hexagonal Cu₂Au₃Zn₃ (P-62m, No. 189) | r²SCAN | shear modulus of elasticity 41.1 GPa | Young modulus 111 GPa | Poisson's ratio 0.36 | density 12.4 g/cm3 | bulk modulus 128 GPa | universal anisotropy 0.33
monoclinic Ba₃Pd₄Bi₂ (C2/m, No. 12) | r2SCAN+rVV10 | shear modulus of elasticity 19.4 GPa | Young modulus 52.2 GPa | Poisson's ratio 0.34 | density 8.36 g/cm3 | bulk modulus 54.5 GPa | universal anisotropy 1.6
tetragonal NaGa₄ (I4/mmm, No. 139) | r²SCAN | shear modulus of elasticity 26.1 GPa | Young modulus 67.1 GPa | Poisson's ratio 0.28 | density 5.12 g/cm3 | bulk modulus 50.8 GPa | universal anisotropy 0.60
trigonal NbVInC (P-3m1, No. 164) | r²SCAN | shear modulus of elasticity 101 GPa | Young modulus 249 GPa | Poisson's ratio 0.24 | density 7.67 g/cm3 | bulk modulus 157 GPa | universal anisotropy 0.09
tetragonal BaAuIn₂Ge (I4mm, No. 107) | r²SCAN | shear modulus of elasticity 26.3 GPa | Young modulus 68.2 GPa | Poisson's ratio 0.30 | density 8.14 g/cm3 | bulk modulus 56.1 GPa | universal anisotropy 0.31
cubic MgRhIrGa (F-43m, No. 216) | r²SCAN | shear modulus of elasticity 101 GPa | Young modulus 257 GPa | Poisson's ratio 0.28 | density 11.6 g/cm3 | bulk modulus 192 GPa | universal anisotropy 0.06
orthorhombic Y₂Pd₂Sn (Immm, No. 71) | r²SCAN | shear modulus of elasticity 30.3 GPa | Young modulus 82.5 GPa | Poisson's ratio 0.36 | density 7.69 g/cm3 | bulk modulus 98.3 GPa | universal anisotropy 0.93
tetragonal La₅InSe₈ (I-4, No. 82) | r2SCAN+rVV10 | shear modulus of elasticity 30.0 GPa | Young modulus 77.6 GPa | Poisson's ratio 0.29 | density 6.33 g/cm3 | bulk modulus 62.3 GPa | universal anisotropy 0.55
monoclinic Fe₅Ni₇ (C2/m, No. 12) | r²SCAN | shear modulus of elasticity 67.4 GPa | Young modulus 181 GPa | Poisson's ratio 0.35 | density 8.60 g/cm3 | bulk modulus 194 GPa | universal anisotropy 3.7
tetragonal Sr₂AgIn₈ (P4/mmm, No. 123) | r²SCAN | shear modulus of elasticity 20.9 GPa | Young modulus 53.5 GPa | Poisson's ratio 0.28 | density 6.73 g/cm3 | bulk modulus 40.9 GPa | universal anisotropy 0.11
tetragonal TiRh₆Ge (P4/mmm, No. 123) | r²SCAN | shear modulus of elasticity 108 GPa | Young modulus 283 GPa | Poisson's ratio 0.31 | density 11 g/cm3 | bulk modulus 248 GPa | universal anisotropy 1.4
monoclinic YMg₁₁Cu (C2/m, No. 12) | r²SCAN | shear modulus of elasticity 32.2 GPa | Young modulus 78.0 GPa | Poisson's ratio 0.21 | density 2.42 g/cm3 | bulk modulus 44.9 GPa | universal anisotropy 0.18
tetragonal V₄Mn₅Zn (P4/mmm, No. 123) | r²SCAN | shear modulus of elasticity 78.8 GPa | Young modulus 186 GPa | Poisson's ratio 0.18 | density 6.62 g/cm3 | bulk modulus 96.7 GPa | universal anisotropy 0.19
trigonal Sr₃CrTa₂O₉ (P-3m1, No. 164) | r2SCAN+U | shear modulus of elasticity 105 GPa | Young modulus 264 GPa | Poisson's ratio 0.26 | density 7.23 g/cm3 | bulk modulus 186 GPa | universal anisotropy 0.22
Co2PdPt2 (C2/m) | r²SCAN | shear modulus of elasticity 79.4 GPa | Young modulus 211 GPa | Poisson's ratio 0.33 | density 14.8 g/cm3 | bulk modulus 208 GPa | universal anisotropy 0.71
triclinic C₁₀H₈N₂O₇P₂Sn₃ (P-1, No. 2) | r2SCAN+rVV10 | shear modulus of elasticity 11.3 GPa | Young modulus 28.0 GPa | Poisson's ratio 0.24 | density 2.91 g/cm3 | bulk modulus 13.6 GPa | universal anisotropy 2.4